1. C₄Ca₄Ni₁₃ (Cmmm, #65): r²SCAN average volume per atom 12.7 Å3/atom
2. InMn₅Pd₆ (P2/m, #10): r²SCAN per-atom electron population of the occupied Mn(3d) states 5.4, occupied Mn 3d band centre relative to EF -3.94 eV, per-atom electron population of the occupied Pd(4d) states 9.4, occupied Pd 4d band centre relative to EF -3.77 eV, per-atom electron population of the occupied In(5s) states 1.2, occupied In 5s band centre relative to EF -6.78 eV
3. Cs₂F₆KTl (C2/m, #12): r2SCAN shifted to the HSE06 gap zero-frequency electronic refractive index 1.52, electronic dielectric constant 2.30, real part of the complex refractive index at 589 nm 1.53, long-wavelength birefringence 0.001, birefringence at 589 nm 0.001, Abbe value 62
4. Chevrel-phase BaMo₆S₈: r²SCAN absolute value of the nuclear quadrupole coupling constant of molybdenum 1.31 MHz, max. NQR freq. (Mo) 0.382 MHz
5. InPt₄Sr₂Zn₃ (P4̄m2, #115): r²SCAN L* value 83, a* value 0.00, CIELAB b* 8, metric chroma C*ab 8
6. Ga₂Pd₂Pt (Cmc2₁, #36): r²SCAN per-atom electron population of the occupied Ga(4p) states 2.0, occupied Ga 4p band centre relative to EF -4.13 eV
7. stannite Cu₂GeMnSe₄: r²SCAN E_above_hull 8 meV atom⁻¹, energy of cohesion 3.58 eV/atom, density 5.31 g/cm³ [observed: Cu2GeMnSe4 (orthorhombic, Pmn21): density 5.29 g/cm³ (calculated from lattice parameters)]
8. HgMnO₈Tc₂ (P3̄m1, #164): HSE06 max abs(m) in Mn atomic spheres 4.17 Bohr magnetons
9. Na4La3BiS8 (R-3m): r2SCAN+rVV10 average volume per atom 24.7 Å3/atom
10. Hf₃N₈Sc₅ (R3̄m, #166): r²SCAN absorption cross section per unit volume of a small sphere in water from 400 to 700 nm 33 μm²/μm³, absorption cross section per unit volume of a small sphere in water from 700 to 1350 nm 7.5 μm²/μm³
11. Sc2NiPt (P4/mmm): r²SCAN average Bader charge of Sc 1.58 e, average Bader charge of Ni -1.43 e, average Bader charge of Pt -1.74 e
12. monoclinic strontium chromate(VI): r2SCAN shifted to the HSE06 gap zero-frequency electronic refractive index 2.03, electronic dielectric constant 4.10, real part of the complex refractive index at 589 nm 2.10, long-wavelength birefringence 0.082, birefringence at 589 nm 0.091, Abbe value 19 [observed: refractive index 2.01]
13. C₁₈H₁₂Dy₂O₁₄ (P1̄, #2): r2SCAN+rVV10 (remark: 4f levels left out) E_above_hull 135 meV atom⁻¹, density 2.64 g/cm³
14. MnNb₂Ta (P4/mmm, #123): r²SCAN ρ × λ (worst axis) 15.8 ×10⁻¹⁶ Ω m²
15. Sr2IrPdAl4 (Amm2): r²SCAN average volume per atom 22.4 Å3/atom
16. Nb₆RuZn (I4/mmm, #139): r²SCAN average volume per atom 17.0 Å3/atom
17. Co₄CuHf (F4̄3m, #216): r²SCAN per-atom electron population of the occupied Hf(5d) states 3.3, occupied Hf 5d band centre relative to EF -2.90 eV, per-atom electron population of the occupied Co(3d) states 7.8, occupied Co 3d band centre relative to EF -2.82 eV, per-atom electron population of the occupied Cu(3d) states 9.7, occupied Cu 3d band centre relative to EF -2.97 eV
18. C₂₁H₁₄N₂O₂ (P1̄, #2): r2SCAN+rVV10 effective electron mass at 20° to the [101] direction 2.7 m0, effective electron mass at 11° to the [101̄] direction 6.4 m0, electron effective mass at 11° from the normal to the ac plane 31 m0
19. YNiRh2B (P4/mmm): r²SCAN intensity reflection coefficient at 450 nm 51 %, intensity reflection coefficient at 550 nm 60 %, intensity reflection coefficient at 633 nm 61 %, intensity reflection coefficient at 650 nm 60 %
20. Ag₃Bi₈Ca₄ (P4̄m2, #115): r2SCAN+rVV10 interband contribution to ε2 at 3 eV 11, interband contribution to ε2 at 5 eV 5.6
21. H₂MgO₁₀P₂V₂ (P1̄, #2): HSE06 calculated minimum vertical gap between the valence and conduction bands 3.29 eV
22. Br₂Cl₁₂Sr₇ (P6̄, #174): r2SCAN+rVV10 E_above_hull 30 meV atom⁻¹, energy of cohesion 4.38 eV/atom, density 3.59 g/cm³
23. IrMgSn (Pnma, #62), 119Sn Mössbauer resonance: r²SCAN chemical isomer shift of tin relative to SnO₂ or CaSnO₃ 1.55 mm/s, ΔEQ(Sn) -1.99 mm/s, Vzz(Sn) 22.7 ×10²¹ V/m², asymmetry parameter of the electric field gradient at Sn 0.60
24. Fe₅Pt₃ (Cmmm, #65): r²SCAN C44 82.6 GPa, C55 87.7 GPa, C66 71.5 GPa